Task: estimate the DD-PBE0 on HSE06 geometries result for the S$_{\mathrm{C}}$-F$_{\mathrm{i}}$ associate in 4H-carborundum (4H polytype, charge 0, spin 1/2, on the hexagonal site of C, about Cs symmetry, nucleus: Si with 4 C at 1.87 to 1.89 Å, 3.12 Å from the atom with the most spin, mean of 2 alike) (remark: probably depends on the cell's size; a mean over unlike nuclei or directions).
Answer: integrated spin magnetization in the atom's Voronoi volume 0.016 electrons

Q: What does r2SCAN on HSE06 geometries give for Pt$_{\mathrm{Al}}$ in w-aluminium nitride (charge -1, spin 1, about Cs symmetry, nucleus: Pt with 4 N at 2.11 to 2.17 Å, part of the defect and with the most spin)?
A: The integrated spin magnetization in the atom's Voronoi volume is 1.095 electrons.

Task: estimate the DD-PBE0 on HSE06 geometries result for the C$_{\mathrm{O}}$-In$_{\mathrm{Hf}}$ associate in monoclinic hafnium dioxide (charge 0, spin 1/2, on the O site with 3 Hf at a mean 2.08 Å, about C1 symmetry, nucleus: Hf with 7 O at 2.04 to 2.26 Å, 3.02 Å from the atom with the most spin).
Answer: integrated spin magnetization in the atom's Voronoi volume 0.011 electrons

Task: estimate the DD-PBE0 on HSE06 geometries result for Co$_{\mathrm{i}}$ in corundum (aluminium oxide) (charge +2, spin 3/2, about Ci symmetry, nucleus: Co with 6 O at 1.98 to 1.99 Å and 2 Al at 2.25 Å, part of the defect and with the most spin).
Answer: integrated spin magnetization in the atom's Voronoi volume 2.641 electrons

Task: estimate the PBEsol on HSE06 geometries result for the Ti$_{\mathrm{Hf}}$-Y$_{\mathrm{Zr}}$ associate in ordered Hf$_{0.5}$Zr$_{0.5}$O$_{2}$ [Pc] (polar orthorhombic phase, Hf and Zr in alternate (001) planes, charge 0, spin 1/2, about C1 symmetry, nucleus: Zr with 7 O at 1.98 to 2.29 Å, 3.15 Å from the atom with the most spin) (remark: a lower, rearranged state exists).
Answer: integrated spin magnetization in the atom's Voronoi volume -0.004 electrons

Q: What does DD-PBE0 on HSE06 geometries give for Co$_{\mathrm{Hf}}$ in tetragonal hafnium orthosilicate (HfSiO$_{4}$) [I4$_{1}$/amd] (charge 0, spin 5/2, about Cs symmetry, nucleus: Hf with 8 O at 2.08 to 2.28 Å, 3.84 Å from the atom with the most spin)?
A: The integrated spin magnetization in the atom's Voronoi volume is -0.010 electrons.

Task: estimate the r2SCAN on HSE06 geometries result for Tc$_{\mathrm{Si}}$ in quartz (silicon dioxide) [P3$_{2}$21] (charge 0, spin 1/2, about C2 symmetry, nucleus: Si with 4 O at 1.61 to 1.62 Å, 3.16 Å from the atom with the most spin, mean of 2 alike) (remark: the ground state is unsure).
Answer: integrated spin magnetization in the atom's Voronoi volume 0.006 electrons

Task: estimate the DD-PBE0 on HSE06 geometries result for the Ge$_{\mathrm{Si}}$-Cu$_{\mathrm{i}}$ associate in c-elemental silicon (charge 0, spin 1/2, about C2v symmetry, nucleus: Si with 4 Si at 2.35 to 2.39 Å and 1 Cu at 2.42 Å, 2.42 Å from the atom with the most spin, mean of 2 alike) (remark: probably depends on the cell's size).
Answer: integrated spin magnetization in the atom's Voronoi volume 0.018 electrons

Task: estimate the HSE06 result for Pd on Si's site in zinc-blende SiGe [F-43m] (an ordered alloy, charge +1, spin 1/2, about C3v symmetry, nucleus: Si with 4 Ge at 2.39 to 2.41 Å, 6.19 Å from the atom with the most spin, mean of 3 alike) (remark: sensitive to the k-mesh).
Answer: integrated spin magnetization in the atom's Voronoi volume 0.032 electrons, atomic s spin population ρ$_{s}$ (PAW sphere) 0.002 electrons, p-orbital spin population in the atom's PAW sphere 0.013 electrons and integrated d spin density inside the atomic PAW sphere 0.001 electrons

Q: What does DD-PBE0 on HSE06 geometries give for the B$_{\mathrm{Mg}}$-Ti$_{\mathrm{Mg}}$ associate in periclase (magnesia) (charge +1, spin 1, about C1 symmetry, nucleus: Ti with 6 O at 2.08 to 2.25 Å, part of the defect and with the most spin)?
A: The integrated spin magnetization in the atom's Voronoi volume is 1.676 electrons.

Q: What does r2SCAN on HSE06 geometries give for the B$_{\mathrm{Ga}}$-Ga$_{\mathrm{As}}$ associate in ZB gallium(III) arsenide (charge -1, spin 1/2, about Cs symmetry, nucleus: Ga with 4 As at 2.46 to 2.47 Å, 6.21 Å from the atom with the most spin, mean of 2 alike)?
A: The integrated spin magnetization in the atom's Voronoi volume is 0.024 electrons.

Q: What does PBEsol on HSE06 geometries give for Li on Ga's site next to interstitial H in β-Ga2O3 [C2/m] (charge +1, spin 1, on the Ga site with 4 O at a mean 1.84 Å, about Cs symmetry, nucleus: Ga with 4 O at 1.82 to 1.89 Å, 1.89 Å from the atom with the most spin, mean of 2 alike)?
A: The integrated spin magnetization in the atom's Voronoi volume is -0.004 electrons.

Q: What does HSE06 give for Ge on Si's site next to Hf on Si's site in β-Si3N4 [P63/m] (charge -1, spin 1/2, about C1 symmetry, nucleus: Hf with 5 N at 2.00 to 2.66 Å, part of the defect and with the most spin) (remark: this charge is never the stable one)?
A: The integrated spin magnetization in the atom's Voronoi volume is 0.377 electrons, the atomic s spin population ρ$_{s}$ (PAW sphere) is 0.003 electrons, the p-orbital spin population in the atom's PAW sphere is 0.008 electrons and the integrated d spin density inside the atomic PAW sphere is 0.291 electrons.

Q: What does PBEsol on HSE06 geometries give for the F$_{\mathrm{O}}$-V$_{\mathrm{O}}$ associate in hexagonal lanthanum(III) oxide (charge -3, spin 1, on the O site with 6 La at a mean 2.73 Å and the O site with 4 La at a mean 2.39 Å, about C1 symmetry, nucleus: La with 6 O at 2.41 to 2.94 Å, 3.71 Å from the atom with the most spin) (remark: the ground state is unsure)?
A: The integrated spin magnetization in the atom's Voronoi volume is 0.123 electrons.

Task: estimate the r2SCAN on HSE06 geometries result for Re$_{\mathrm{C}}$ in cubic diamond (carbon) (charge +1, spin 1, about Td symmetry, nucleus: C with 4 C at 1.52 to 1.54 Å, 5.06 Å from the atom with the most spin, mean of 12 alike).
Answer: integrated spin magnetization in the atom's Voronoi volume 0.002 electrons

Task: estimate the PBEsol on HSE06 geometries result for Ag on Ga's site in wurtzite GaN [P63mc] (charge +1, spin 3/2, about C3v symmetry, nucleus: Ag with 4 N at 2.14 Å, part of the defect and with the most spin).
Answer: integrated spin magnetization in the atom's Voronoi volume 0.554 electrons

Q: What does HSE06 give for C on Ge's site next to a vacancy of Ge in diamond-cubic Ge [Fd-3m] (at the measured lattice, charge -3, spin 1/2, about Cs symmetry, nucleus: Ge with 3 Ge at 2.50 to 2.51 Å, 4.12 Å from the atom with the most spin, mean of 2 alike)?
A: The integrated spin magnetization in the atom's Voronoi volume is 0.007 electrons, the atomic s spin population ρ$_{s}$ (PAW sphere) is 0.002 electrons and the p-orbital spin population in the atom's PAW sphere is 0.003 electrons.

Task: estimate the DD-PBE0 on HSE06 geometries result for Cl on O's site next to Mg on Zr's site in monoclinic ZrO2 [P21/c] (charge -2, spin 1/2, on the O site with 3 Zr at a mean 2.09 Å, about C1 symmetry, nucleus: Zr with 7 O at 2.05 to 2.29 Å, 3.29 Å from the atom with the most spin).
Answer: integrated spin magnetization in the atom's Voronoi volume 0.038 electrons

Q: What does PBEsol on HSE06 geometries give for Ga on P's site in zinc-blende InP [F-43m] (charge +3, spin 1/2, about Cs symmetry, nucleus: In with 4 P at 2.54 to 2.59 Å, 5.72 Å from the atom with the most spin, mean of 2 alike) (remark: this charge is never the stable one)?
A: The integrated spin magnetization in the atom's Voronoi volume is 0.018 electrons.

Q: What does r2SCAN on HSE06 geometries give for the N$_{\mathrm{O}}$-Zn$_{\mathrm{Sn}}$ associate in rutile stannic oxide (charge 0, spin 1/2, about C1 symmetry, nucleus: Sn with 5 O at 2.02 to 2.11 Å and 1 N at 2.16 Å, 2.16 Å from the atom with the most spin)?
A: The integrated spin magnetization in the atom's Voronoi volume is -0.005 electrons.

Task: estimate the r2SCAN on HSE06 geometries result for Hf$_{\mathrm{Ga}}$ in zinc-blende gallium(III) phosphide [F$\bar{4}$3m] (charge 0, spin 1/2, about D2 symmetry, nucleus: P with 4 Ga at 2.35 to 2.36 Å, 5.99 Å from the atom with the most spin, mean of 4 alike).
Answer: integrated spin magnetization in the atom's Voronoi volume 0.008 electrons

Q: What does HSE06 give for Sn on Y's site in cubic Y2O3 [Ia-3] (charge 0, spin 1/2, on the Y site with 6 O at a mean 2.28 Å, about S6 symmetry, nucleus: Y with 6 O at 2.25 to 2.33 Å, 4.0 Å from the atom with the most spin, mean of 6 alike) (remark: this charge is never the stable one)?
A: The integrated spin magnetization in the atom's Voronoi volume is 0.004 electrons, the atomic s spin population ρ$_{s}$ (PAW sphere) is 0.001 electrons, the p-orbital spin population in the atom's PAW sphere is 0.001 electrons and the integrated d spin density inside the atomic PAW sphere is 0.002 electrons.